gas-phase dissociative electron attachment e⁻ + ReO2(NMe2) → ReO2 + NMe2⁻
functional: B2GP-PLYP-D3(BJ)//ωB97X-D3(BJ)
remark: not checked against measurements
thermochemical threshold at 0 K: 4.27 eV

gas-phase dissociative ionization e⁻ + NbMe4 → NbMe3⁺ + CH3 + 2 e⁻
functional: B2GP-PLYP-D3(BJ)//ωB97X-D3(BJ)
remark: not checked against measurements
thermochemical threshold at 0 K: 9.21 eV

gas-phase dissociative electron attachment e⁻ + ZnMe(CH2SiMe3) → ZnMe + CH2SiMe3⁻
functional: B2GP-PLYP-D3(BJ)//ωB97X-D3(BJ)
remark: not checked against measurements
thermochemical threshold at 0 K: 2.38 eV

formation of the Hf(NH2)⁺/Cl⁻ ion pair in electron collisions with free HfCl(NH2) molecules
functional: r²SCAN-D4//ωB97X-D3(BJ)
remark: not checked against measurements; the spin-orbit correction may lower a closed shell slightly too much
thermochemical threshold at 0 K: 7.95 eV